1. ScNb3In2C2 in P3m1: r2SCAN reflectivity (450 nm) 49 %, reflectivity (550 nm) 52 %, reflectivity (633 nm) 52 %, reflectivity (650 nm) 52 %
2. Pd2Ag5 in C2/c: r2SCAN number of electrons in occupied 4d states per Pd atom 9.5, occupied Pd 4d band center relative to the Fermi level -2.08 eV, number of electrons in occupied 4d states per Ag atom 9.9, occupied Ag 4d band center relative to the Fermi level -4.56 eV
3. BaSnTe2 in P4/mmm, #123: HSE06 calculated minimum direct band gap 0.97 eV, calculated energy gap including spin-orbit interaction 0.74 eV, calculated lowest direct bandgap including spin-orbit interaction 0.74 eV
4. BaPdBiSb in Cmcm: r2SCAN+rVV10 calculated bandgap 0.00 eV
5. Ni3InGe2 in P6/mmm, #191: r2SCAN unscreened Drude plasma frequency ħω_p 4.76 eV, smallest principal value of unscreened ħω_p 3.36 eV, lowest plasmon energy ħω_pl 15.54 eV, plasmonic figure of merit −ε′/ε″ at 633 nm 0.42, solar absorptance αs (opaque) 41 %, fraction of daylight transmitted by a 10-nm-thick film 35 %
6. K2AcPu3O12 in R-3m, #166: r2SCAN formation energy relative to the convex hull 53 meV/atom, cohesive energy 5.43 eV atom⁻¹, mass per unit volume 6.64 g cm⁻³
7. low-cristobalite AlPO4 in C2221: r2SCAN electron density-of-states effective mass 0.55 m_0, effective density of states in the conduction band at 300 K 1e+19 per cm³, energy of the next conduction band above the lowest one 2.60 eV, valence-band hole effective mass 3.2 m_0, effective hole mass for density of states calculations 2.8 m_0, effective density of states in the valence band at 300 K 1.2e+20 per cm³
8. ZnAl2VO6 in C2/c, #15: r2SCAN+U shifted to the HSE06 gap RI at 589 nm (close to the ab-plane normal) 1.85, n (E ∥ b, λ = 589 nm) 1.89, refractive index at 589 nm for light polarized at 8° to a 2.04
9. Pt2IrTe6 in C2/m, #12: r2SCAN+rVV10 ρλ figure of merit along the worst transport axis 62.4 ×10⁻¹⁶ Ω m²
10. SrBeGe2O6 in C2/c, #15: r2SCAN V/N 13.1 A^3/atom
11. BaSb2Se4 in Cc, #9: r2SCAN+rVV10 ⟨q_Bader⟩(Ba) 1.47 e, ⟨q_Bader⟩(Sb) 1.01 e, ⟨q_Bader⟩(Se) -0.87 e
12. Ta4WMo in P4/mmm: r2SCAN ρλ figure of merit along the worst transport axis 13.3 ×10⁻¹⁶ Ω m²